Computed values

At the PBE0-D3(BJ)//ωB97X-D3(BJ) level, the gas-phase dissociative electron attachment e⁻ + SbCl2(NMe2) → SbCl2 + NMe2⁻ (remark: not checked against measurements) shows a thermochemical threshold energy at 0 K of 1.89 eV.
According to r2SCAN + one-dimensional multiphonon theory with HSE06 coupling, a Re_Ga center in gallium nitride (net magnetization 1 μB (q = +3), 2 μB (q = +2)) (remark: other routes probably dominate; such values missed their lab check badly, and real capture can be far faster) has a direct multiphonon capture cross-section at 300 K (electron capture at charge +3) of 3.3e-24 cm².
According to RPBE, O-vacancy defect near the interface of an amorphous Al2O3 film on amorphous InGaZnO4 (2.4 Å into the amorphous InGaZnO4 from interface 1, total charge 0, reaction: the O vacancy + H2 → 2 H on its cations) (remark: one path at one site in one model; the H2 is bound to the site; may include a change elsewhere in the stack; the start is hardly a minimum; the reactants have a lower arrangement; not checked against measurements) has a forward barrier of 0.01 eV and a reaction energy (final less initial state) of -1.38 eV.
At the ωB97M-V//ωB97X-D3(BJ) level, gaseous InH3(py) (name: trihydrido(pyridine)indium) shows a H 1s share of the orbital emptied by vertical ionization of 66 %, a In 5p share of the orbital emptied by vertical ionization of 27 % and a root-mean-square radius of the orbital emptied by vertical ionization of 1.9 Å.
According to r2SCAN + Boltzmann transport with a constant mean free path, Mo3Re2C (P4_132) (r²SCAN geometry) (remark: this method missed its lab check; the bands' parts of the mean Hall coefficient nearly cancel, so unequal scattering could change even its sign) has an apparent carrier density from the size of the mean Hall coefficient at 295 K of 9.37 ×10²² cm⁻³ and a Hall mobility at 295 K per nm of mean free path of 0.346 cm²/(V s).
At the scalar-relativistic CCSD(T) level, a free pair of neutral bromine and zirconium atoms (lowest-energy state found, separate α and β spatial orbitals) (remark: unlike r2SCAN's) shows a net number of unpaired spins (0.45 Å apart) of 1 and a net number of unpaired spins (1.4 Å apart) of 1.
At the LAK on r2SCAN geometries level, an O atom (bonded to 1 In and 2 Ga; 3.11 Å from the defect) at interstitial H (charge +1; as a hydroxyl; nearest metals Ga at 2.6 Å, In at 2.6 Å, Ga at 2.7 Å, In at 2.8 Å and In at 3.0 Å) in non-crystalline In–Ga–Zn oxide with [In]:[Ga]:[Zn] = 2:3:1 (remark: such values missed their lab check; a learned potential made the glass) shows a quadrupole coupling C_Q of ¹⁷O of 4.61 MHz.
At the DLPNO-CCSD(T)/CBS//B3LYP-D4 plus ωB97M-V/SMD solvation level, H2O2 + GeF(GeH3)3 → H2O + GeF(GeH3)2(OGeH3) (in water) (in pure water, 1 M undissociated molecules, continuum solvation only) (remark: checked against only a few measurements) shows a Gibbs energy of reaction at 25 °C of -371.9 kJ/mol.
At the harmonic transition-state theory on r2SCAN+rVV10//rev-vdW-DF2 level, cyclo[CCHCHCHCHCH]_ad → CHCHCHCCHCH_ad on the (10-11) surface of Ru (remark: the same calculation in rev-vdW-DF2 missed its lab check on barriers) shows a log10 of the forward rate constant in s⁻¹ (200 °C) of 2.1, a log10 of the forward rate constant in s⁻¹ (300 °C) of 4.1, a log10 of the forward rate constant in s⁻¹ (400 °C) of 5.4 and a log10 of the backward rate constant in s⁻¹ (300 °C) of 1.9.
At the scalar-relativistic MP2 level, an isolated pair of neutral La and Hg atoms (lowest electronic state found, head-on collision, by centre-of-mass energy) (remark: not checked against measurements) shows a distance of closest approach (at 1 eV) of 2.437 Å, a distance of closest approach (at 3 eV) of 2.211 Å, a distance of closest approach (at 10 eV) of 1.905 Å, a distance of closest approach (at 30 eV) of 1.608 Å, a distance of closest approach (at 100 eV) of 1.296 Å and a distance of closest approach (at 300 eV) of 1.041 Å.
At the HSE06 on r2SCAN geometries level, a Zn atom (neighbours O at 1.94, 1.98 and 2.02 Å; H at 1.68 Å; nearest metal Zn at 2.97 Å; 1.68 Å from the defect) at interstitial H (charge 0; as H on metal; nearest metals Zn at 1.7 Å, Zn at 1.7 Å, In at 2.8 Å, Zn at 3.0 Å and In at 3.0 Å) in amorphous In-Zn oxide (In:Zn = 1:5) (remark: a learned potential made the glass; the structure isn't a minimum in HSE06; this form is never the stable one in HSE06) shows a net s spin on the atom (in its PAW sphere) of -0.001 electrons, a net p spin on the atom (in its PAW sphere) of 0.013 electrons and a net d spin on the atom (in its PAW sphere) of 0.027 electrons.
At the PBE0-D3(BJ)//ωB97X-D3(BJ) level, gas-phase WF6 fragmenting into WF5 and atomic fluorine (remark: not checked against measurements) shows a bond dissociation energy at 0 K of 4.95 eV.